Computed values

| crystal | space group | case | functional | remark | result |
|---|---|---|---|---|---|
| In/Sb co-substituted anatase TiO₂ with 1 In and 1 Sb on the Ti sublattice per 8 f.u. | - | lowest arrangement found, stress-free, space group P1, the ideal anatase cell's axes a ≤ b | PBEsol on r²SCAN+rVV10 geometries | this method missed its lab check | optical permittivity along a 5.97; optical permittivity along b 5.85; optical permittivity along c 5.58 |
| clean (100) surface of TiN | - | reaction MoO2Br2 → MoO2Br2* (between the inhibitors) at a full inhibitor layer of aniline (bound by aniline → C6H6N* + ½ H2; 4.5 per nm²), 1.78 nm² cell | optB88-vdW//r²SCAN+rVV10 | not checked against measurements | reaction energy (from the separated reactants to the adsorbed products) -2.26 eV |
| the gas-phase reaction Hf(NMe2)4 + H2S → Hf(NMe2)3(SH) + HNMe2 | - | - | r²SCAN-D4//PBE0-D3(BJ) | not checked against measurements | reaction enthalpy at 298 K -43.8 kJ/mol |
| uncoated Cu₂O(111) substrate | - | ordered monolayer of the carboxylic acid C5H10O2 (R-COOH → RCOO* + H*, R = butyl, H* on a surface anion), 4.84 molecules per nm², 3 per cell | BEEF-vdW on rev-vdW-DF2 geometries | this kind of calculation missed its lab check; such changes were mostly too negative; a non-stoichiometric surface may be more stable; not every molecule is bonded to the surface; protons moved, so the layer isn't quite the equation's product; includes a rearrangement of the surface | change in work function on coating (the step in the vacuum level, with no band bending) -1.07 eV |
| amorphous InGaZnO_x (In/Ga/Zn molar ratio 10/1/1) | - | O atom (bonded to 4 In at 2.11 to 2.26 Å), defect-free, quenched sample 2 | LAK on r²SCAN geometries | such values missed their lab check; a learned potential made the glass | quadrupole coupling C_Q of ¹⁷O -2.60 MHz |
| α-aluminium oxide | - | Al-site Na, in its lowest form at each charge | HSEsol | not checked against measurements | lowest principal value of the elastic dipole (positive if it expands the crystal) (charge -2, Fermi level at the valence band top) 2.8 eV; middle principal value of the elastic dipole (positive if it expands the crystal) (charge -2, Fermi level at the valence band top) 22.6 eV; highest principal value of the elastic dipole (positive if it expands the crystal) (charge -2, Fermi level at the valence band top) 22.6 eV |
| bare Ru(0001) | - | RuO4 adsorbed on a full inhibitor layer of benzenethiol (bound by PhSH → C6H5* + S* + ½ H2; 1.9 per nm²), less one molecule per cell,, 1.57 nm² cell | transition-state theory on r²SCAN+rVV10 | not checked against measurements; with estimated vibrations | log10 of the prefactor of molecular desorption in s⁻¹ (250 °C) 17.7 |
| polar orthorhombic (Pca21) Hf0.5Zr0.5O2 with Ge on 6.25% of the cation sites | - | (111) film at +2% biaxial strain, one quasi-random Hf15Zr15Ge2O64 cell, uniform polarization reversal through the tetragonal structure | PBEsol | not checked against measurements; the tetragonal structure is distorted | switching barrier 27.1 meV per formula unit; energy of the reversed state relative to the start, with the dopants left in place 15.8 meV per formula unit; spontaneous polarization (half the charge switched along c) 38.9 μC/cm² |
| gas-phase reaction between MoO₂Cl₂ and SiH₂Cl₂ yielding the addition product MoO(SiH₂ClO)Cl₃ | - | - | ωB97M-V//ωB97X-D3(BJ) | - | Eckart tunneling factor at the highest transition state (100 °C) 1; Eckart tunneling factor at the highest transition state (200 °C) 1; Eckart tunneling factor at the highest transition state (300 °C) 1; Eckart tunneling factor at the highest transition state (400 °C) 1 |
| a-GaZnO (Ga:Zn = 1:1) | - | Zn atom (bonded to 4 O; 2.59 Å from the defect) at interstitial H (charge -1; as a hydroxyl; nearest metals Ga at 2.5 Å, Ga at 2.5 Å, Zn at 2.5 Å, Zn at 2.6 Å and Zn at 2.8 Å) | r2SCAN | such values missed their lab check; a learned potential made the glass; metals trap two of the electrons, and in HSE06 such forms are almost never as stable as charge +1 | quadrupole coupling C_Q of ⁶⁷Zn 24.2 MHz; field-gradient asymmetry η 0.38 |
| gas-phase dissociative electron attachment e⁻ + ZrCp(NH2) → Zr(NH2)⁻ + Cp | - | - | r²SCAN-D4//ωB97X-D3(BJ) | not checked against measurements | thermochemical threshold energy at 0 K 3.98 eV |
| aqueous-phase ligand exchange between [Hf(OH)₄(H₂O)₂] and CH₂O₂ yielding [Hf(CHO₂)(OH)₃(H₂O)₂] + H₂O | - | ligand, in any protonation state: formate | LC-ωPBE-D3(BJ)/SMD//B3LYP-D4 with no outer waters | not checked against measurements, and ωB97M-V/SMD's mean absolute error on binding constants is 8.1 log units | log10 of the equilibrium constant at 25 °C 6.5 |
| SiF adlayer on Si-terminated TaSi₂(101̄2) | - | 1.53 nm² cell | rev-vdW-DF2 | not checked against measurements | mean formation energy per adsorbate (0.7 per nm², against HF(g), SiH4(g) and H2(g)) -1.77 eV; mean formation energy per adsorbate (2.0 per nm², against HF(g), SiH4(g) and H2(g)) -1.82 eV; mean formation energy per adsorbate (3.9 per nm², against HF(g), SiH4(g) and H2(g)) -1.79 eV; mean formation energy per adsorbate (7.9 per nm², against HF(g), SiH4(g) and H2(g)) -1.58 eV; mean formation energy per adsorbate (9.8 per nm², against HF(g), SiH4(g) and H2(g)) -1.40 eV |
| OSG (SiCOH) with two methyl groups per three Si atoms (modeled as Si₂₇C₁₈O₄₅H₅₄) | - | reaction Si-CH3 + NH3 → Si-NH2 + CH4 of one molecule with one Si-CH3 bond, at one 1.83 Å bond picked for a low transition state, with the attacked Si bonded to 3 O and 1 C, and the leaving C to 3 H and 1 Si at angles of 110°, 110° and 112° to the bond, in the product | r²SCAN+rVV10 | the glass is a bond-switching model | Bader charge of the attacked Si 3.23 e; Bader charge of the molecule's N -1.66 e |
| amorphous HfO₂ with a surface OH density of 6.7 nm⁻² | - | O atom (in CO2; bonded to C, and to Hf of the surface) of reacted CO2 (turned into CHO3 (with OH from the slab, on Hf)), coverage 0.84 per nm² | r²SCAN on r²SCAN+rVV10 geometries | one small patch, and a learned potential made the glass; other products may be lower | Bader charge of O (ground state) -1.28 e; Bader charge of O (with the core hole, counting its charge) -0.73 e; adsorbate's gain of Bader electrons with the core hole (which overstates the charge transfer) 0.35 |
| amorphous InGaZnO₄ with a low mass density of 5.24 g cm⁻³ | - | In atom (neighbours O at 2.05, 2.09, 2.13 and 2.29 Å; nearest metal Zn at 3.07 Å; 3.71 Å from the defect) with the most spin in its sphere at an O vacancy holding one H (charge 0; as H on metal; the missing O was bonded to 1 In, 1 Ga and 1 Zn; nearest metals Zn at 1.9 Å, In at 2.3 Å, Ga at 3.2 Å, In at 3.7 Å and In at 3.8 Å) | r2SCAN | not checked against measurements; a learned potential made the glass; it may ionize in a larger cell; this method's Ga and In couplings were 30 to 70% too small in two measured radicals; the isotropic part lacks core polarization; this form is never the stable one in HSE06 | isotropic ¹¹⁵In hyperfine coupling 2943 MHz; principal ¹¹⁵In hyperfine value (smallest in size) 2917 MHz; principal ¹¹⁵In hyperfine value (middle in size) 2920 MHz; principal ¹¹⁵In hyperfine value (largest in size) 2991 MHz |
| amorphous InGaZnO_x (In/Ga/Zn molar ratio 5/1/6) | - | Zn atom (bonded to 4 O and 1 H; to 5 O without the defect; 1.77 Å from the defect) at interstitial H (charge -1; as H on metal; nearest metals Zn at 1.7 Å, Zn at 1.8 Å, In at 2.6 Å, In at 2.9 Å and Ga at 3.0 Å) | HSE06 on r²SCAN geometries | such values missed their lab check; a learned potential made the glass; usually not the lowest form at this charge | quadrupole coupling C_Q of ⁶⁷Zn 13.4 MHz |
| OH-terminated amorphous TiO₂ (4.1 OH nm⁻²) | - | reaction O-H* + MoCl5 → O-MoCl4* + HCl at a full inhibitor layer of butylphosphonic acid (bound by BuPO3H2 + OH* → PC4H10O3* + H2O; 3.4 per nm²), 1.46 nm² cell, gas at 10 Pa | transition-state theory on optB88-vdW//r²SCAN+rVV10 | not checked against measurements; from a constrained structure, not a true saddle; one patch of a glass that a learned potential made; with estimated vibrations | log10 of the rate constant of the reaction from the adsorbed state in s⁻¹ (400 °C) -10.4 |
| elemental silicon-I | - | interstitial Au, charge 0, spin 1/2, about Td symmetry, nucleus: Si with 4 Si at 2.34 to 2.44 Å and 1 Au at 2.49 Å, 2.49 Å from the atom with the most spin, mean of 4 alike | HSE06 | this charge is never the stable one; probably depends on the cell's size; the isotropic part lacks core polarization | principal ²⁹Si hyperfine value (smallest in size) -47.8 MHz; principal ²⁹Si hyperfine value (middle in size) -50.2 MHz; principal ²⁹Si hyperfine value (largest in size) -50.2 MHz |
| wurtzite cadmium(II) selenide | - | Cd-site In | r²SCAN+rVV10 | - | Bader charge of the In atom (defect charge +1) 1.19 e |
| Ir deposition reaction IrH(PF₃)₄ (g) + 1/2 HCOOH (g) → Ir (s) + 4 PF₃ (g) + 1/2 HCHO (g) + 1/2 H₂O (g) | - | - | CCSD(T) with measured sublimation enthalpies | - | reaction enthalpy at 298 K 2.70 eV |
| W_Mo in free-standing monolayer 2H-MoSe₂ | - | - | rev-vdW-DF2 | a lower bound, as the guest's own compounds aren't counted; not checked against measurements | formation energy when neutral (Mo-rich, with W from bcc W) 0.35 eV; formation energy when neutral (Se-rich, with W from bcc W) -1.50 eV |
| vapor-phase ligand metathesis of HfF₄ with AlI₃ giving HfF₃I and AlFI₂ | - | - | collision-limit rate theory on PW6B95-D3(BJ)//ωB97X-D3(BJ) | not checked against measurements; no saddle was found, and the real rate may be far lower; the pair may be trapped as a complex | log10 of an upper bound on the rate constant in cm³ molecule⁻¹ s⁻¹ (100 °C, high-pressure limit) -9.9; log10 of an upper bound on the rate constant in cm³ molecule⁻¹ s⁻¹ (200 °C, high-pressure limit) -9.8; log10 of an upper bound on the rate constant in cm³ molecule⁻¹ s⁻¹ (300 °C, high-pressure limit) -9.7; log10 of an upper bound on the rate constant in cm³ molecule⁻¹ s⁻¹ (400 °C, high-pressure limit) -9.7 |
| lutetium monosilicide | Cmcm | - | RPBE + defect scattering theory | not checked against measurements | residual resistivity per at.% of excess Lu (dilute limit, with Si vacancy as the compensating defect) 119 μΩ cm |